Calculated properties

formula & case & functional & remark & result \\
\hline
thermal ALD of Ru on Ru(0001) from Ru(2,3-dimethylbutadiene)(CO)$_{3}$, followed by N$_{2}$O & doses: 10 Pa for 2 s then 100 Pa for 10 s, with 5 s purges, dmbd: 2,3-dimethylbutadiene & a mean-field microkinetic model on r2SCAN+rVV10//rev-vdW-DF2 (worse than guessing on published processes) & this model missed its lab check; the model has no sink for the precursor's carbon, so any that stays limits growth; no growth of Ru, with solid C favoured; that may be false, as this functional puts deposition too far uphill & net Ru growth per cycle (200 °C) 0.00 atoms/nm² \\
thermal ALD of RuSi on Ru/Si-terminated CsCl-type RuSi(110) from Ru3(CO)12, then SiHCl3, then H2 & doses: 10 Pa for 2 s then 100 Pa for 10 s then 100 Pa for 10 s, with 5 s purges & a mean-field microkinetic model on rev-vdW-DF2 (worse than guessing on published processes) & this model missed its lab check; growth from the precursor alone may be false; the model has no sink for the precursor's carbon, so any that stays limits growth; unlimited, CVD-like growth from an endless supply of gas, off the film's composition & net Ru growth per cycle (300 °C) 57000 atoms/nm²; net Si growth per cycle (300 °C) 7.5 atoms/nm² \\